DFT results

BaPt4B in P6/mmm by r2SCAN meta-GGA => volume-specific absorption cross-section σ_abs/V of a small sphere in H₂O (400–700 nm) 15 μm²/μm³, volume-specific absorption cross-section σ_abs/V of a small sphere in H₂O (700–1350 nm) 4.7 μm²/μm³
CaLaMgNbO6 in Cm by r²SCAN shifted to the HSE06 gap => RI at 589 nm (along b) 2.09, index of refraction at 589 nm approximately perpendicular to the bc-plane 2.10, RI at 589 nm (6° from the c axis) 2.13
CrV2Te6 in C2/m by r²SCAN+rVV10 => logarithmic derivative of the magnetic moment with respect to volume 0.55, incompressibility K 33.4 GPa
Na3BN2 in P21/c by r²SCAN shifted to the HSE06 gap => RI (long-wavelength limit) 1.77, ε_inf 3.12, refractive index at a wavelength of 589 nm 1.81, optical birefringence (λ → ∞) 0.157, double refraction for 589 nm light 0.169, Abbe number Vd 24